Simulation summary

[DFT-PBEsol] HfGe2Si3N8 (C2): volumetric mass density = 5.671 g/cm3, mean nearest-neighbor separation = 1.769 Å, lattice parameter a = 9.551 Å, b-axis length = 6.624 Å, unit cell dimension c = 6.515 Å, angle β between the conventional lattice vectors a and c = 132.4 °
[DFT-PBEsol] K2 Nb1 O6 Ta1 (Fm-3m, cubic): volumetric mass density = 5.896 g/cm3, mean nearest-neighbor separation = 2.154 Å, lattice parameter a = 7.962 Å, shortest Nb nearest-neighbor distance = 1.992 Å
[DFT-PBEsol] Ni3WO6 (R3): volumetric mass density = 7.652 g/cm3, mean nearest-neighbor separation = 1.933 Å, lattice parameter a = 4.968 Å, unit cell dimension c = 13.89 Å, average of the 6 shortest interatomic distances from the W site = 1.953 Å
[DFT-PBE] Ag3 Sb1 (Pm-3m, cubic): volumetric mass density = 9.361 g/cm3, mean nearest-neighbor separation = 3.034 Å, lattice parameter a = 4.291 Å, average of the 12 shortest interatomic distances from the Sb site = 3.034 Å [experiment: Ag3 Sb1 (dyscrasite, Pmm2): density = 9.74 g/cm³]
[DFT-PBE] Hf2 K1 O6 Sc1 (P4/mmm, tetragonal): volumetric mass density = 6.624 g/cm3, mean nearest-neighbor separation = 2.184 Å, lattice parameter a = 4.056 Å, unit cell dimension c = 8.182 Å, average of the 6 shortest interatomic distances from the Hf site = 2.052 Å
[r2SCAN+D3(BJ)] Al1 Au1 I1 N1 (R3m, rhombohedral): volumetric mass density = 7.385 g/cm3, mean nearest-neighbor separation = 2.447 Å, lattice parameter a = 3.101 Å, unit cell dimension c = 29.55 Å, average of the 3 shortest interatomic distances from the Al site = 1.793 Å
[DFT-PBE] N1 P1 Zr2 (R-3m, rhombohedral): volumetric mass density = 6.232 g/cm3, mean nearest-neighbor separation = 2.403 Å, lattice parameter a = 3.438 Å, unit cell dimension c = 17.75 Å, average of the 3 shortest interatomic distances from the Zr site = 2.320 Å
[DFT-r2SCAN] Ge1 Si1 Zr2 (C2/m, monoclinic): volumetric mass density = 6.243 g/cm3, mean nearest-neighbor separation = 2.724 Å, lattice parameter a = 5.069 Å, b-axis length = 3.965 Å, unit cell dimension c = 7.545 Å, angle β between the conventional lattice vectors a and c = 96.59 °
[DFT-PBEsol] GeWO5 (I4mm): volumetric mass density = 4.953 g/cm3, mean nearest-neighbor separation = 1.807 Å, lattice parameter a = 5.056 Å, unit cell dimension c = 8.825 Å, average of the 5 shortest interatomic distances from the Ge site = 1.814 Å
[DFT-PBE] In3 Li5 O4 (C2/m, monoclinic): volumetric mass density = 4.023 g/cm3, mean nearest-neighbor separation = 1.985 Å, lattice parameter a = 10.32 Å, b-axis length = 6.451 Å, unit cell dimension c = 6.193 Å, angle β between the conventional lattice vectors a and c = 117.4 °
[DFT-PBEsol] B2 In1 N3 (C2/m, monoclinic): volumetric mass density = 4.247 g/cm3, mean nearest-neighbor separation = 1.557 Å, b-axis length = 2.664 Å, angle β between the conventional lattice vectors a and c = 123.2 °, average of the 5 shortest interatomic distances from the In site = 2.256 Å
[DFT-PBEsol] C2 Nb1 Ta1 (R-3m, rhombohedral): volumetric mass density = 11.26 g/cm3, mean nearest-neighbor separation = 2.218 Å, lattice parameter a = 3.144 Å, unit cell dimension c = 30.80 Å, average of the 6 shortest interatomic distances from the Nb site = 2.227 Å